## indium monotelluride, sheet, bilayer, 180° twist, Te on top of In
PBE+D3 results
ionization energy: 5.05 eV

## FeCoB2 (Pmn21)
PBE results
remark: doubtful: the average over energy may be far from the value at the Fermi level itself, and can even change the other way
spin polarisation near the Fermi level: -48.30 %

## LiNaSe₂ (P6₃/mmc)
HSE06@PBE results
calculated band gap: 1.19 eV

## BiCd₄AsCl₂ (P3m1), 1/1 superlattice
PBE results
density: 4.996 g/cm³
mean distance to the nearest neighbour: 2.742 Å
lattice constant a: 4.665 Å
lattice constant c: 14.19 Å
mean distance from As to its 4 nearest neighbours: 2.663 Å
mean distance from Bi to its 4 nearest neighbours: 2.797 Å

## GeBrI, sheet
HSE06 results
remark: doubtful
electron affinity: 3.82 eV

## CuBa₂O₂Br (R-3m)
LDA results
formation energy: -2.28 eV/atom

## InAlTi₄N₂ (P-6m2), 1/1 superlattice
r2SCAN results
density of states within about 0.4 eV of the Fermi level: 0.454 states/eV per atom

## CuAgPdSn (Pm), 1 + 1 superlattice
PBEsol results
density: 10.36 g/cm³
mean distance to the nearest neighbour: 2.730 Å
lattice constant a: 4.813 Å
lattice constant b: 4.525 Å
lattice constant c: 5.837 Å
β of the conventional cell: 90.13 °

## PdFePtNi (Pmmm)
PBEsol results
net magnetic moment: 1.17 μB/atom

## Zn₂Co₂O₂TeSe (P3m1), 1/1 superlattice
PBE results
calculated band gap: 0.00 eV

## gallium(II) sulfide, sheet, bilayer, 180° twist, S on top of Ga
revPBE+D3(BJ) results
electron affinity: 3.61 eV

## GaInS₂, sheet, two stacked monolayers, same orientation, sulfur over hollow sites
PET-OMAD-S+D3(BJ) (machine-learned potential) results
binding energy of the two layers: 0.442 J/m²

## nickel bromide, sheet, bilayer, 0° twist, Br atop Ni
PBE results
net magnetic moment: 0.67 μB/atom

## Nb₂LiNaO₆ (R3)
LDA results
hole mass (harmonic mean over directions): 2.391 m_e

## indium(I) bromide (Cmcm)
r2SCAN results
mean electron effective mass: 0.24 m_e

## BiSbSe₃, sheet, bilayer, 180° twist, Se above subsurface Se
vdW-DF-C09 results
remark: doubtful
electron affinity: 4.93 eV

## Zn4TeSSe2 (P3m1), 3 + 3 superlattice
r2SCAN results
density: 5.147 g/cm³
mean distance to the nearest neighbour: 2.435 Å
lattice constant a: 4.035 Å
lattice constant c: 39.74 Å
mean distance from S to its 4 nearest neighbours: 2.404 Å
mean distance from Te to its 4 nearest neighbours: 2.580 Å

## VTiSiGe (Pmmn), 1/1 superlattice
r2SCAN results
mean distance from Ge to its 12 nearest neighbours: 2.783 Å

## SnKP (P6₃mc)
r2SCAN results
remark: doubtful
mean electron effective mass: 0.34 m_e

## SnCoCuMn₂Ge (P-6m2), 1/1 superlattice
PET-OMat-S (machine-learned potential) results
volume: 14.2 Å³/atom

## SnSSe, sheet, bilayer, 180° twist, Se on top of Se
r²SCAN+D3(BJ) results
remark: doubtful
electron affinity: 5.54 eV

## MgIrY (Imma)
SevenNet-0 (machine-learned potential) results
formation energy: -0.53 eV/atom

## Nb₂Ta₂AsP₃ (Pm), 2/2 superlattice
PBE results
density: 9.083 g/cm³
mean distance to the nearest neighbour: 2.548 Å
lattice constant a: 6.775 Å
lattice constant b: 3.359 Å
lattice constant c: 11.98 Å
β of the conventional cell: 106.4 °

## BaSrZr2O6 (P4/mmm)
rigid-ion Morse (force field) results
volume: 14.6 Å³/atom